{"formula": "thermal ALD of Ru on Ru(0001) from Ru(cymene)(tmm), then chd", "case": "doses: 10 Pa for 2 s then 100 Pa for 10 s, with 5 s purges, chd: 1,3-cyclohexadiene, cymene: p-cymene, tmm: trimethylenemethane", "xc": "a mean-field microkinetic model on RPBE//rev-vdW-DF2 (worse than guessing on published processes)", "remark": "this model missed its lab check; the model has no sink for the precursor's carbon, so any that stays limits growth; no growth of Ru, with solid C favoured; that may be false, as this functional puts deposition too far uphill", "net Ru growth per cycle (200 °C) [atoms/nm²]": 0.00, "net Ru growth per cycle (300 °C) [atoms/nm²]": 0.00, "net Ru growth per cycle (400 °C) [atoms/nm²]": 0.00}
{"formula": "β-Si3N4(0001) with surface densities of 6.0 nm⁻² for NH2 and 6.0 nm⁻² for NH", "case": "band of the symmetric N-H stretch of weakly hydrogen-bonded NH2 bonded to Si (the higher in wavenumber of 2 such; 3 modes per cell) at the reacting site after the step N-H* + MoCl5 → N-MoCl4* + HCl, 1.5 nm² cell", "xc": "rev-vdW-DF2", "remark": "such values missed their lab check in r2SCAN+rVV10; the product may have lower forms", "harmonic wavenumber (intensity-weighted mean) [cm-1]": 3405}
{"formula": "monoclinic ZrO2(-111), hydroxylated (4.5 bridging OH per nm²)", "case": "reaction MoCl5 → MoCl4* + Cl* at a full inhibitor layer of acetylacetone (enol) (bound by Hacac + OH* → C5H7O2* + H2O; 3.0 per nm²), 1.33 nm² cell", "xc": "optB88-vdW//r2SCAN+rVV10", "remark": "not checked against measurements; an unconfirmed saddle", "transition-state energy (relative to the separated reactants) [eV]": 0.34, "shift of the transition-state energy by the inhibitor (inhibited less uninhibited surface, each at its best site) [eV]": 3.07}
{"formula": "chlorinated m-HfO2(-111) (2.3 terminal Cl/nm², 6.9 bridging Cl/nm²)", "case": "MoCl5 adsorbed, 1.31 nm² cell", "xc": "r2SCAN+rVV10", "remark": "includes the strain of a crowded layer", "shortest distance from the molecule's Mo to the surface's Cl [Å]": 2.79, "elongation of the molecule's most stretched Mo-Cl bond on adsorption [%]": 3, "net Bader charge of the adsorbed molecule [e]": -0.07}
{"formula": "solid W(C3H5N)(MeCN)Cl4 (C3H5N has SMILES C=CC[N-2])", "case": "molecular crystal, space group P21, 2 formula units per primitive cell, an ordered model of a disordered crystal", "xc": "rev-vdW-DF2", "mean W-Cl bond length [Å]": 2.350, "mean W-N bond length [Å]": 2.016, "shortest intermolecular Cl-H contact [Å]": 2.66, "shortest intermolecular Cl-C contact [Å]": 3.42, "shortest intermolecular C-H contact [Å]": 2.87, "shortest intermolecular W-C contact [Å]": 4.39}
{"formula": "metal-ferroelectric-metal stack of (111)-oriented Pca2_1 Hf0.5Zr0.5O2 and Pt(111) electrodes at zero bias", "case": "6 cation planes thick, ordered alloy, fcc Pt strained to fit the film, abrupt single-domain model, polarization counted from cubic fluorite", "xc": "PBEsol on r2SCAN+rVV10 geometries", "remark": "the same calculation in r2SCAN+rVV10 missed its lab check; an electrode reconstructed; includes any change in the interface's bonding", "change in the electron barrier on polarization switching (pointing away from the electrode minus toward it) [eV]": -0.01}
{"formula": "Si2N2O layer on the (001) surface of silicon", "case": "O atom (bonded to 2 Si at 1.60 to 1.62 Å with an angle of 116°; 2.6 Å from the defect's centre; 4.1 Å into the amorphous Si2N2O from the interface) at a Si dangling bond (backed by two N and one O) with added OH (charge 0; 3.9 Å into the amorphous Si2N2O from the interface) in a stack", "xc": "HSE06", "remark": "one small model of the interface", "intrinsic-atomic-orbital (IAO) charge of O (ground state) [e]": -0.89}
{"formula": "O vacancy at the 180° domain boundary on the (110) plane in polar Pca2₁ Hf0.5Zr0.5O2", "case": "with the tetragonal pattern reversed and the polar layers in register, cations ordered in planes that alternate along c, charge +2, defect at (0.25, 0.75, 0.25) of the non-polar parent's cell, 3-fold O site, one defect per 74 Å² of wall, wall moving with oxygen crossing the cation plane", "xc": "r2SCAN+rVV10", "remark": "not checked against measurements; depends on the cell's width; a lower path may be missing; uncorrected for its images' field, which can attract the wall", "barrier for the wall to step through the defect (easier direction) [eV]": 0.251, "barrier for the wall to step through the defect (harder direction) [eV]": 1.127, "highest overall climb for the wall to pass the defect (easier direction) [eV]": 1.064, "highest overall climb for the wall to pass the defect (harder direction) [eV]": 1.127}
{"formula": "Ir", "sg": "Fm-3m", "case": "intrinsic SF on (111), under 3% tensile strain along the plane's normal, counting the work against that constant stress", "xc": "PBEsol on r2SCAN geometries", "remark": "not checked against measurements", "fault energy [mJ/m²]": 350}
{"formula": "single gas-phase pair of neutral Al and Zr atoms", "case": "lowest electronic state found, spin-unrestricted", "xc": "scalar-relativistic r2SCAN", "expectation value of S² (1.8 Å apart)": 0.77, "expectation value of S² (2 Å apart)": 0.81, "expectation value of S² (2.2 Å apart)": 8.76, "expectation value of S² (2.4 Å apart)": 8.76}
{"formula": "gas-phase silylation Al(CH3CH(CH3)O)(CH3)2 + SiH4 → Al(SiH3)(CH3)2 + CH3CH(CH3)OH", "xc": "ωB97X-D3(BJ)", "Al-Si distance (new bond in the first product) [Å]": 2.45, "Al-Si Mayer bond order (new bond in the first product)": 0.90, "Hirshfeld charge on the Al in the first product [e]": 0.51, "H-O distance (new bond in the second product) [Å]": 0.96, "H-O Mayer bond order (new bond in the second product)": 0.98}
{"formula": "single gas-phase pair of neutral Tc and Pb atoms", "case": "lowest electronic state found, classical scattering by the repulsive part of the potential, by centre-of-mass energy", "xc": "scalar-relativistic CCSD(T)", "remark": "not checked against measurements; a point of its curve is missing; less sure, as one determinant describes the pair poorly", "momentum-transfer cross section (at 100 eV) [Å²]": 5.74, "momentum-transfer cross section (at 300 eV) [Å²]": 3.68, "momentum-transfer cross section (at 1000 eV) [Å²]": 2.11, "momentum-transfer cross section (at 3000 eV) [Å²]": 1.18}
{"formula": "bare anatase TiO2(101)", "case": "ordered monolayer of the thiol C8H18S (R-SH → RS* + H*, R = octyl, H* on a surface anion)", "xc": "optB88-vdW on rev-vdW-DF2 geometries", "remark": "this kind of calculation missed its lab check; at one density or more, protons moved, so the layer isn't quite the equation's product", "packing density with the lowest energy per molecule (out of 2.58, 3.45 and 5.17) [molecules/nm²]": 2.58}
{"formula": "SiHCl3 adsorbate on the Si termination of hexagonal MoSi2(10-11)", "xc": "optB88-vdW//rev-vdW-DF2", "remark": "the same calculation in rev-vdW-DF2 missed its lab check", "adsorption energy (negative if bound) [eV]": -0.52, "formation energy (against HCl(g), SiH4(g) and H2(g)) [eV]": -3.02}
{"formula": "InGaZnO4 quenched into the amorphous state at 270 K ps⁻¹", "case": "O atom (neighbours Zn at 1.90 Å (which has 4 O), Zn at 2.00 Å (4 O), Zn at 2.02 Å (5 O), Zn at 2.10 Å (4 O); 2.6 Å from the defect) at interstitial H (charge -1; as H on metal; nearest metals Zn at 1.7 Å, Zn at 1.7 Å, Zn at 2.4 Å, Zn at 2.5 Å and Zn at 3.0 Å)", "xc": "r2SCAN", "remark": "not checked against measurements; a learned potential made the glass; usually not the lowest form at this charge; without the cell's charged background, about 0.2 eV higher per unit of positive charge; with the core hole its sign may differ", "initial-state O 1s binding-energy shift (relative to its element's mean in the defect-free film) [eV]": -0.77, "initial-state O 1s binding-energy shift (relative to the same atom without the defect) [eV]": -1.21}
{"formula": "gas-phase ion-pair formation e⁻ + SnEtCl3 → SnCl3⁻ + C2H5⁺ + e⁻", "xc": "PBE0-D3(BJ)//ωB97X-D3(BJ)", "remark": "not checked against measurements", "thermochemical threshold energy at 0 K [eV]": 6.83}
{"formula": "clean (100) surface of TiN", "case": "reaction [C4H9S]* + TiCl4 → Cl* + [C4H9S]TiCl3 at a full inhibitor layer of butanethiol (bound by BuSH → C4H9S* + ½ H2; 5.6 per nm²), less one molecule per cell,, 1.78 nm² cell", "xc": "optB88-vdW//r2SCAN+rVV10", "remark": "not checked against measurements; from a constrained structure, not a true saddle; the reference layer relaxed to a lower form", "transition-state energy (relative to the separated reactants) [eV]": 0.57}
{"formula": "substitutional Si at the C site near the interface between SiO2 and the polar faces of 4H-SiC", "case": "3.0 Å into the 4H-SiC from interface 2, the C face, (000-1), of 4H-SiC against SiO2, at a site bonded to 4 Si", "xc": "HSE06", "remark": "one site in one model; one charge is only metastable; this method missed its lab check", "transition level above valence band of 4H-SiC (0/-1) [eV]": 3.58, "transition level below conduction band of 4H-SiC (0/-1) [eV]": -0.45, "transition level above valence band of amorphous SiO2 (0/-1) [eV]": 5.98, "transition level below conduction band of amorphous SiO2 (0/-1) [eV]": 1.50, "transition level above valence band of 4H-SiC (0/-2) [eV]": 3.30, "transition level below conduction band of 4H-SiC (0/-2) [eV]": -0.16}
{"formula": "bare p(2×2)-reconstructed Si0.5Ge0.5(100) surface with buckled dimers", "case": "recoil ejection of Si from the surface, kick along the outward normal to the Si atom, which has 2 Si-Ge and 1 Si-Si bonds to the surface and lies 0.90 Å below the highest atom, 1.22 nm² cell at 0 K, one trajectory after a recoil of 6.718 eV", "xc": "r2SCAN molecular dynamics", "kinetic energy of the Si along the normal (at 88.49 fs) [eV]": 0.49, "kinetic energy of the Si along the normal (at 116.31 fs) [eV]": 0.30, "kinetic energy of the Si along the normal (at 156.06 fs) [eV]": 0.17}
{"formula": "Al(C2H5)2F adsorbed on Al-terminated RuAl(100)", "xc": "rev-vdW-DF2", "zero-point energy change on adsorption [eV]": 0.01, "net Bader charge on the adsorbate [e]": -0.43, "work function change on adsorption (one adsorbate per 1.07 nm²) [eV]": 0.12, "highest harmonic wavenumber of the adsorbate [cm-1]": 2993}
{"formula": "amorphous Si4O5N2", "case": "reaction Si-N + HF → Si-F + H-N of one molecule with one Si-N bond, at one 1.71 Å bond picked as typical, with the attacked Si bonded to 1 O and 3 N, and the leaving N to 3 Si at angles of 113° and 119° to the bond, in the product", "xc": "r2SCAN+rVV10", "remark": "a learned potential made the glass; the attacked bond doesn't fully break", "distance from the attacked Si to the leaving N [Å]": 1.88, "distance from the attacked Si to the molecule's F [Å]": 1.69, "distance from the molecule's F to the transferred H [Å]": 2.08, "distance from the leaving N to the transferred H [Å]": 1.03}
{"formula": "shorted parallel-plate capacitor made of (0001)-oriented WZ GaN and (111)-oriented, carbon-terminated TiC electrodes", "case": "8 cation planes thick, rock-salt TiC strained to fit the film, single domain", "xc": "LDA on r2SCAN+rVV10 geometries", "remark": "not checked against measurements; an interface reacted; a band edge is near the Fermi level in r2SCAN+rVV10, so carriers may spill into the film", "out-of-plane electric field in the film (negative if it opposes the polarization) [MV/cm]": 8.3}
{"formula": "LuCuSn", "sg": "P63/mmc", "case": "r2SCAN structure", "xc": "PBEsol + Boltzmann transport with a constant mean free path", "remark": "the same calculation in r2SCAN missed its lab check; the mean Hall coefficient's sign depends on the scattering that is assumed", "ordinary weak-field Hall coefficient at 295 K (negative if electron-like) (field along a) [×10⁻¹⁰ m³/C]": -0.365, "ordinary weak-field Hall coefficient at 295 K (negative if electron-like) (field along c) [×10⁻¹⁰ m³/C]": -0.791, "ordinary weak-field Hall coefficient at 295 K (negative if electron-like) (averaged over directions) [×10⁻¹⁰ m³/C]": -0.507}
{"formula": "Be-alloyed rock-salt MgO containing 2 Be in place of Mg per 16 formula units", "case": "one quasi-random cell, (111) film clamped to the lattice of NbN, space group P1", "xc": "r2SCAN+rVV10", "remark": "not checked against measurements", "effective coordination number of Mg": 5.7, "largest displacement of Mg from its ideal site [Å]": 0.20, "largest displacement of O from its ideal site [Å]": 0.29}